Calculated properties

We ran r2SCAN on monoclinic Zn2Sn2Sb3P [C2] (remark: doubtful: the gap is so narrow that the bands may be inverted) and found that its orientationally averaged effective hole mass (harmonic average) is 0.060 mₑ.
When rhombohedral ZnHfN2 [R-3m] is calculated with LDA, the orientationally averaged effective hole mass (harmonic average) is 0.589 mₑ.
When monoclinic CaSnSi2O7 [C2] is calculated with r²SCAN+D3(BJ) (remark: doubtful), the orientationally averaged effective hole mass (harmonic average) is 2.719 mₑ.
We ran r²SCAN+rVV10 on rhombohedral TlSnF3 [R-3] and found that its orientationally averaged effective hole mass (harmonic average) is 3.022 mₑ, its isotropic shear modulus μ (Hill approximation) is 2.41 GPa, its VRH Young's modulus is 7.00 GPa, its single-crystal elastic constant C11 is 29.34 GPa and its single-crystal elastic constant C12 is 26.36 GPa.
We ran r2SCAN on trigonal MgHgTe2 [P3m1] and found that its orientationally averaged effective hole mass (harmonic average) is 0.183 mₑ.
We ran MS-PBEl on monoclinic Ge3CO8 [C2] (remark: doubtful) and found that its orientationally averaged effective hole mass (harmonic average) is 5.221 mₑ.
We ran TM on Mg3HgTe4 [Pm] and found that its orientationally averaged effective hole mass (harmonic average) is 0.346 mₑ.
When orthorhombic Li3Nb2VCo3Al3 [Imm2] is calculated with optPBE-vdW (remark: doubtful), the orientationally averaged effective hole mass (harmonic average) is 0.388 mₑ.
We ran LDA (VWN) on monoclinic K2Li4LaAcAs4 [C2/m] and found that its orientationally averaged effective hole mass (harmonic average) is 0.344 mₑ.
We ran LDA on rhombohedral Sn2Ge2STe3 [R3m] and found that its orientationally averaged effective hole mass (harmonic average) is 0.389 mₑ.
We ran r2SCAN on rhombohedral SrCdO2 [R-3m] (remark: doubtful) and found that its orientationally averaged effective hole mass (harmonic average) is 1.024 mₑ.
We ran PBEsol on rhombohedral MgCd6Se6Te [R3m] and found that its orientationally averaged effective hole mass (harmonic average) is 0.317 mₑ, its isotropic shear modulus μ (Hill approximation) is 14.86 GPa, its VRH Young's modulus is 40.51 GPa, its single-crystal elastic constant C11 is 73.85 GPa and its single-crystal elastic constant C12 is 39.05 GPa.
We ran r2SCAN on orthorhombic Bi2S2Se [Immm] and found that its orientationally averaged effective hole mass (harmonic average) is 0.257 mₑ.
We ran HSE06 on In3Ga2As4P [Cm] and found that its orientationally averaged effective hole mass (harmonic average) is 0.112 mₑ and its energy relative to the composition-weighted average of Ga5As4P and In5As4P in their Imm2 forms is 19.05 meV atom⁻¹.
When Li3TaSe3S [Cm] is calculated with PBEsol, the orientationally averaged effective hole mass (harmonic average) is 1.324 mₑ, the isotropic shear modulus μ (Hill approximation) is 8.65 GPa, the VRH Young's modulus is 23.48 GPa, the VRH Poisson's ratio is 0.356 and the speed of sound (longitudinal, polycrystalline) is 3.065 km/s.
We ran PBEsol on rhombohedral K3Ag3Sb2 [R-3m] and found that its orientationally averaged effective hole mass (harmonic average) is 0.520 mₑ, its isotropic shear modulus μ (Hill approximation) is 11.11 GPa, its VRH Young's modulus is 28.57 GPa, its single-crystal elastic constant C11 is 40.05 GPa, its single-crystal elastic constant C12 is 12.95 GPa and its single-crystal elastic constant C13 is 13.28 GPa.
When CdSnSeO6 [P312] is calculated with PBEsol (remark: doubtful), the orientationally averaged effective hole mass (harmonic average) is 1.405 mₑ.
We ran r2SCAN on monoclinic CsKO2 [C2/c] and found that its orientationally averaged effective hole mass (harmonic average) is 3.513 mₑ.
When trigonal SrCa2P2 [P-3m1] is calculated with TASK, the orientationally averaged effective hole mass (harmonic average) is 1.035 mₑ.
When monoclinic RbKCaSnO4 [P2/m] is calculated with mBEEF (remark: doubtful), the orientationally averaged effective hole mass (harmonic average) is 1.591 mₑ.
When rhombohedral Ge2SSe [R-3m] is calculated with TASK (remark: doubtful: the gap is so narrow that the bands may be inverted), the orientationally averaged effective hole mass (harmonic average) is 0.025 mₑ.
When rhombohedral Pb4CdSe2Te3 [R3m] is calculated with LDA, the orientationally averaged effective hole mass (harmonic average) is 0.172 mₑ.
We ran r2SCAN on CsTiO6Cl [P312] (remark: doubtful) and found that its orientationally averaged effective hole mass (harmonic average) is 3.093 mₑ.
We ran SG4 on tetragonal YScV2O8 [I-4m2] and found that its orientationally averaged effective hole mass (harmonic average) is 4.241 mₑ, its isotropic shear modulus μ (Hill approximation) is 51.55 GPa, its VRH Young's modulus is 138.1 GPa, its highest Gamma-point phonon wavenumber of the calculated cell is 922.0 cm⁻¹, its energy relative to the composition-weighted average of YVO4 and ScVO4 in their I41/amd forms is 14.42 meV atom⁻¹ and its VRH Poisson's ratio is 0.340.